Simulation summary

formula; space group; functional; X-ray absorption cross section at the first maximum of the beryllium K edge from the Bethe–Salpeter equation [Mb]
CuBe2GaTe4; No. 121; the Bethe-Salpeter equation for an X-ray absorption spectrum (on r2SCAN's bands); 9.00
KBe2(BO3)F2; No. 155; the Bethe-Salpeter equation for an X-ray absorption spectrum (on r2SCAN's bands); 10.8
Hg4BeSe5; I-4; the Bethe-Salpeter equation for an X-ray absorption spectrum (on r2SCAN's bands); 7.60
MgBe2P2; No. 164; the Bethe-Salpeter equation for an X-ray absorption spectrum (on r2SCAN's bands); 6.70
Be2SeS; No. 115; the Bethe-Salpeter equation for an X-ray absorption spectrum (on r2SCAN's bands); 12.5